First-principles data

Crystal & Symmetry & Case & Method & Remark & Result \\
\hline
strontium selenide & Fm-3m, no. 225 & +3.6% shear strain between [001] and [110] & PBE+D3(BJ) & - & orientationally averaged effective hole mass (harmonic average) 0.430 m₀ \\
BiLiCs$_2$Br$_6$ & Fm-3m, no. 225 & +0.5% uniaxial strain along [111] & PBEsol & without LO-TO splitting & ω$_{max}$(Γ) 206 cm^-1 \\
VTaN$_2$ & P-6, no. 174 & +0.75% uniaxial strain along [1-100] & SevenNet-0 (machine-learned potential) & - & E$_{strain}$ 0.092 meV atom⁻¹; σ$_{uniaxial}$ (tensile > 0) 0.444 GPa \\
ScInO3 & R3c & +0.5% biaxial strain in the (10-10) plane & PBEsol & without LO-TO splitting & ω$_{max}$(Γ) 620 cm^-1 \\